First-principles data

r2SCAN predicts that B<sub>2</sub>N<sub>3</sub>Si in Imm2, No. 44 has a V/N of 11.4 Å^3/atom. r2SCAN predicts that KO<sub>8</sub>ScW<sub>2</sub> in P-3m1, No. 164 has a density of 4.60 g/cc, a decomposition energy (negative if stable) of 26 meV per atom and an atomization energy per atom of 6.32 eV per atom. r2SCAN+rVV10 gives Al<sub>4</sub>C<sub>4</sub>In<sub>5</sub>Mg<sub>3</sub> in P-3m1, No. 164 a density of 5.06 g/cc, a decomposition energy (negative if stable) of 43 meV per atom, an atomization energy per atom of 4.14 eV per atom and a Fermi-level density of states of 0.22 per eV per atom. r2SCAN+rVV10 gives BiRbS<sub>2</sub> in R-3m, No. 166 a magnetization M of 0.00 μ_B/atom. a learned potential, on a structure that the potential relaxed and DFT didn't predicts that GeNbS4 in P-3m1 has a V<sub>MLIP</sub> (MLIP-relaxed geometry, not DFT-relaxed) of 19.03 Å^3/atom, an E<sub>f</sub> (MLIP energy and geometry, not DFT-relaxed) of -0.716 eV per atom and an energy relative to competing phases from a machine-learning potential, on a geometry optimized with the potential but not with DFT of 92 meV per atom. When Ga2Te3 (sphalerite type, F-43m) is measured, the band gap is 1.1 eV. HSE06 predicts that Ga<sub>2</sub>Te<sub>3</sub> in Cc, No. 9 has a calculated band gap of 1.45 eV. PBEsol predicts that Os2Be in I4/mmm has a density of 18.26 g/cc and a Fermi-level density of states of 0.59 per eV per atom. r2SCAN gives Ca<sub>5</sub>In<sub>2</sub>Sb<sub>6</sub> in Pbam, No. 55 (remark: without LO-TO splitting) an ω<sub>max</sub>(Γ) of 215 cm^-1. In experiments on CuInS4Sn (cubic, Fd-3m), the density is 4.906 g/cm³ (calculated from X-ray cell). r2SCAN gives spinel CuInS<sub>4</sub>Sn in Imma, No. 74 a density of 4.85 g/cc, a decomposition energy (negative if stable) of -17 meV per atom and an atomization energy per atom of 3.65 eV per atom. r2SCAN with independent particles and HSE06's gap, at long wavelengths gives NbO2F in Imma an independent-particle birefringence Δn in the long-wavelength limit of 0.660 and a zero-frequency IPA refractive index n(0) of 2.13. r2SCAN predicts that Hf13Pd13Be4Sn12 in R3 has a magnetization M of 0.00 μ_B/atom. r2SCAN predicts that B<sub>4</sub>MoTh in Cmmm, No. 65 has a heat of formation of -0.60 eV per atom. r2SCAN+D4 predicts that Br<sub>2</sub>Cd<sub>7</sub>Se<sub>6</sub> in P-4m2, No. 115 has a density of 5.32 g/cc and a decomposition energy (negative if stable) of 17 meV per atom. r2SCAN+rVV10 predicts that Ga<sub>2</sub>PdSe<sub>4</sub> in I4/m, No. 87 has a static dielectric constant κ of 11.1. r2SCAN gives AuMgO<sub>2</sub> in R-3m, No. 166 (remark: the magnetic order is undecided) a magnetization M of 0.08 μ_B/atom. r2SCAN gives BaMg2Si2 in I4/mmm a phonon-limited resistivity at 300 K along the most conductive direction (r2SCAN) of 59.73 micro-ohm cm.